{"formula": "Sb2TeSe2", "sg": "R-3m, no. 166", "case": "(0001) facet", "xc": "r²SCAN+rVV10", "surface energy [J/m²]": 0.16}
{"formula": "chalcopyrite cadmium tin arsenide", "case": "(102) facet", "xc": "r²SCAN+rVV10", "surface energy [J/m²]": 0.70}
{"formula": "FeAl3", "sg": "P4/mmm", "case": "(100) surface", "xc": "r2SCAN meta-GGA", "surface energy [J/m²]": 1.34}
{"formula": "Zn3Fe2GeS8", "sg": "Pc", "case": "(010) surface", "xc": "r2SCAN meta-GGA", "surface energy [J/m²]": 0.29}
{"formula": "intermetallic Fe5Co3Ni2", "sg": "P2/m, no. 10", "case": "(001) facet", "xc": "r2SCAN meta-GGA", "surface energy [J/m²]": 2.01}
{"formula": "barium zinc uranium oxide (Ba2ZnUO6)", "sg": "Fm-3m, no. 225", "case": "(100) facet", "xc": "r2SCAN meta-GGA", "surface energy [J/m²]": 0.96}
{"formula": "tungsten aluminum silicide (W2Al4Si)", "sg": "P2/m, no. 10", "case": "(11-1) facet", "xc": "r2SCAN meta-GGA", "surface energy [J/m²]": 2.11}
{"formula": "Pt8CrO4(SO4)7", "sg": "P-4, no. 81", "case": "(104) facet, no spin", "xc": "r2SCAN meta-GGA", "remark": "may be polar", "surface energy [J/m²]": 0.72}